Calculated properties

1. VNbSe₄ (space group Cmmm, no. 65), +1% (001) biaxial strain: MS2 DOS within ~0.2 eV of E_F 0.541 states/eV per atom, spin polarisation near the Fermi level 38.68 %, maximum atom-resolved spin moment 1.449 μ_B
2. TiMoC (space group P3m1, no. 156), +1.2% (10-10) biaxial strain: DFT-PBE (remark: doubtful: the cells may differ in a second way, such as a distortion that only some of them made, so their differences needn't come from the stated change) DOS within ~0.2 eV of E_F 0.496 states/eV per atom, mean magnitude of the group velocity on the Fermi surface 2.432 10⁵ m/s, E(ε) − E(0) 0.428 meV/atom, mean in-plane stress σ_∥ (positive = tensile) 2.989 GPa
3. TiWS3Se (space group P3m1), -0.75% biaxial strain in the (0001) plane: PBE+D3(BJ) DOS within ~0.2 eV of E_F 0.274 states/eV per atom, E(ε) − E(0) 1.670 meV/atom, mean in-plane stress σ_∥ (positive = tensile) -1.814 GPa
4. InNaO (space group P4/mmm, no. 123): DFT-PBE DOS within ~0.2 eV of E_F 0.213 states/eV per atom, mean magnitude of the group velocity on the Fermi surface 6.010 10⁵ m/s
5. titanium disulphide (space group P-3m1, no. 164): PBE+D3(BJ) DOS within ~0.2 eV of E_F 0.181 states/eV per atom, mean magnitude of the group velocity on the Fermi surface 3.364 10⁵ m/s, Voigt–Reuss–Hill shear modulus 35.96 GPa, Hill Young's modulus E_H 85.77 GPa, stiffness matrix element C11 147.6 GPa, stiffness matrix element C12 28.51 GPa
6. SnCdSeTe (space group R3m, no. 160), in the SnGeSeTe lattice: r2SCAN+rVV10+SOC DOS within ~0.2 eV of E_F 0.090 states/eV per atom
7. C54 titanium digermanide (space group Fddd, no. 70), strained +1.8% in shear between [010] and [001]: DFT-PBEsol DOS within ~0.2 eV of E_F 0.357 states/eV per atom, E(ε) − E(0) 0.989 meV/atom, stress in shear 1.139 GPa
8. alpha-titanium(II) oxide: rev-vdW-DF2 DOS within ~0.2 eV of E_F 0.358 states/eV per atom